Within r²SCAN, GaLu5S9 (space group P-1) is found to have an electron density of states mass of 0.88 m_e, an effective density of conduction states at 300 K of 2.1e+19 per cm³, a distance to the next conduction band of 0.06 eV, a hole mass of 0.94 m_e, a hole density of states mass of 1.1 m_e and an effective density of valence states at 300 K of 2.7e+19 per cm³. Within r2SCAN+U, NASICON-type Fe2Na4O12P3 is found to have an electron density of states mass of 16 m_e, an effective density of conduction states at 300 K of 1.6e+21 per cm³, a distance to the next conduction band of its spin of 1.76 eV, a hole density of states mass of 25 m_e, an effective density of valence states at 300 K of 3.1e+21 per cm³ and a distance to the next valence band of its spin of 1.99 eV. PaRb3Te8U3 (space group R-3m) was studied in r2SCAN+rVV10, where its electron density of states mass equals 2.7 m_e, its effective density of conduction states at 300 K equals 1.1e+20 per cm³, its distance to the next conduction band of its spin equals 0.05 eV, its distance to the conduction bottom of the other spin equals 0.03 eV, its hole mass equals 1.1 m_e and its hole density of states mass equals 1.4 m_e. Within r²SCAN, Na4LiOsO6 (space group C2/m) is found to have an electron density of states mass of 9.0 m_e, an effective density of conduction states at 300 K of 6.7e+20 per cm³, a distance to the next conduction band of its spin of 0.03 eV, a hole mass of 10 m_e, a hole density of states mass of 13 m_e and an effective density of valence states at 300 K of 1.2e+21 per cm³. Within r2SCAN+U, Mn5V(PO4)6 (space group P1) is found to have an electron density of states mass of 1.5 m_e, an effective density of conduction states at 300 K of 4.5e+19 per cm³, a distance to the next conduction band of its spin of 0.24 eV, a distance to the conduction bottom of the other spin of 0.47 eV, a hole density of states mass of 15 m_e and an effective density of valence states at 300 K of 1.4e+21 per cm³. AuO8RuS2 (space group P-1) was studied in r²SCAN, where its electron density of states mass equals 18 m_e, its effective density of conduction states at 300 K equals 2e+21 per cm³, its distance to the next conduction band of its spin equals 1.11 eV, its hole mass equals 8.6 m_e, its hole density of states mass equals 9.0 m_e and its effective density of valence states at 300 K equals 6.8e+20 per cm³. Within r2SCAN+rVV10, CdGaSbS (space group R3m) is found to have an electron density of states mass of 0.12 m_e, an effective density of conduction states at 300 K of 1e+18 per cm³, a distance to the next conduction band of 0.92 eV, a hole mass of 0.35 m_e, a hole density of states mass of 0.85 m_e and an effective density of valence states at 300 K of 2e+19 per cm³. Within r2SCAN+U, F9NiPb2Rb3 (space group P-3m1) is found to have an electron density of states mass of 2.3 m_e, an effective density of conduction states at 300 K of 9e+19 per cm³, a distance to the next conduction band of its spin of 0.00 eV, a hole mass of 0.88 m_e, a hole density of states mass of 0.87 m_e and an effective density of valence states at 300 K of 2e+19 per cm³. C11H18O4 (space group P-1) was studied in r2SCAN+rVV10, where its electron density of states mass equals 7.9 m_e, its effective density of conduction states at 300 K equals 5.5e+20 per cm³, its distance to the next conduction band equals 0.11 eV, its hole mass equals 13 m_e, its hole density of states mass equals 13 m_e and its effective density of valence states at 300 K equals 1.1e+21 per cm³. C5H8O3S2 (space group P21/c) was studied in r2SCAN+rVV10, where its electron density of states mass equals 3.3 m_e, its effective density of conduction states at 300 K equals 1.5e+20 per cm³, its distance to the next conduction band equals 0.00 eV, its hole mass equals 4.0 m_e, its hole density of states mass equals 10 m_e and its effective density of valence states at 300 K equals 8.5e+20 per cm³. Within r2SCAN+rVV10, C14H11CdClN4S (space group P-1) is found to have an electron density of states mass of 7.4 m_e, an effective density of conduction states at 300 K of 5.1e+20 per cm³, a distance to the next conduction band of 0.01 eV, a hole mass of 6.7 m_e, a hole density of states mass of 5.0 m_e and an effective density of valence states at 300 K of 2.8e+20 per cm³. AtLi (space group P63mc) was studied in r2SCAN+rVV10, where its electron density of states mass equals 0.26 m_e, its effective density of conduction states at 300 K equals 3.3e+18 per cm³, its distance to the next conduction band equals 1.45 eV, its hole mass equals 1.8 m_e, its hole density of states mass equals 3.0 m_e and its effective density of valence states at 300 K equals 1.3e+20 per cm³. Within r²SCAN, GePt2SnZr2 (space group Pm) is found to have an electron density of states mass of 2.1 m_e, an effective density of conduction states at 300 K of 7.9e+19 per cm³, a distance to the next conduction band of 0.00 eV, a hole mass of 0.76 m_e, a hole density of states mass of 2.4 m_e and an effective density of valence states at 300 K of 9.2e+19 per cm³. Within r²SCAN, scheelite-type IO4Rb is found to have an electron density of states mass of 0.77 m_e, an effective density of conduction states at 300 K of 1.7e+19 per cm³, a distance to the next conduction band of 1.09 eV, a hole mass of 17 m_e, a hole density of states mass of 26 m_e and an effective density of valence states at 300 K of 3.2e+21 per cm³. Within r2SCAN+rVV10, SrGdCuTe2Se (space group Cmcm) is found to have an electron density of states mass of 0.65 m_e, an effective density of conduction states at 300 K of 1.3e+19 per cm³, a distance to the next conduction band of its spin of 0.50 eV, a hole mass of 0.60 m_e, a hole density of states mass of 0.89 m_e and an effective density of valence states at 300 K of 2.1e+19 per cm³. F3Y (space group Cmcm) was studied in r²SCAN, where its electron density of states mass equals 1.6 m_e, its effective density of conduction states at 300 K equals 5e+19 per cm³, its distance to the next conduction band equals 0.49 eV, its hole mass equals 4.6 m_e, its hole density of states mass equals 6.9 m_e and its effective density of valence states at 300 K equals 4.5e+20 per cm³. Within r²SCAN, BaN4SrTi2 (space group P4mm) is found to have an electron density of states mass of 1.1 m_e, an effective density of conduction states at 300 K of 2.8e+19 per cm³, a distance to the next conduction band of 1.20 eV, a hole mass of 1.0 m_e, a hole density of states mass of 4.1 m_e and an effective density of valence states at 300 K of 2.1e+20 per cm³. Within r²SCAN, K2Cr3O10 (space group P21/c) is found to have an electron density of states mass of 15 m_e, an effective density of conduction states at 300 K of 1.5e+21 per cm³, a distance to the next conduction band of 0.00 eV, a hole mass of 44 m_e, a hole density of states mass of 22 m_e and an effective density of valence states at 300 K of 2.5e+21 per cm³. Within r2SCAN+rVV10, Al2AuBr8Cs (space group R-3) is found to have an electron density of states mass of 0.54 m_e, an effective density of conduction states at 300 K of 9.9e+18 per cm³, a distance to the next conduction band of 2.04 eV, a hole mass of 4.6 m_e, a hole density of states mass of 8.0 m_e and an effective density of valence states at 300 K of 5.6e+20 per cm³. Within r²SCAN, O12S3Sb2 (space group R-3) is found to have an electron density of states mass of 6.6 m_e, an effective density of conduction states at 300 K of 4.3e+20 per cm³, a distance to the next conduction band of 0.00 eV, a hole mass of 5.8 m_e, a hole density of states mass of 7.5 m_e and an effective density of valence states at 300 K of 5.1e+20 per cm³. Within r2SCAN+rVV10, K2MoOS3 (space group Pnma) is found to have an electron density of states mass of 1.5 m_e, an effective density of conduction states at 300 K of 4.5e+19 per cm³, a distance to the next conduction band of 0.03 eV, a hole mass of 1.9 m_e, a hole density of states mass of 3.2 m_e and an effective density of valence states at 300 K of 1.4e+20 per cm³. Within r²SCAN, CdF6HgLi2 (space group Cm) is found to have an electron density of states mass of 0.51 m_e, an effective density of conduction states at 300 K of 9.1e+18 per cm³, a distance to the next conduction band of 3.56 eV, a hole mass of 6.6 m_e, a hole density of states mass of 16 m_e and an effective density of valence states at 300 K of 1.6e+21 per cm³. Ba4P4Si (space group P42/nmc) was studied in r2SCAN+rVV10, where its electron density of states mass equals 0.82 m_e, its effective density of conduction states at 300 K equals 1.9e+19 per cm³, its distance to the next conduction band equals 0.48 eV, its hole mass equals 0.97 m_e, its hole density of states mass equals 1.5 m_e and its effective density of valence states at 300 K equals 4.8e+19 per cm³. KPbYCl6 (space group P-31c) was studied in r2SCAN+rVV10, where its electron density of states mass equals 2.8 m_e, its effective density of conduction states at 300 K equals 1.2e+20 per cm³, its distance to the next conduction band equals 0.00 eV, its hole mass equals 13 m_e, its hole density of states mass equals 16 m_e and its effective density of valence states at 300 K equals 1.7e+21 per cm³.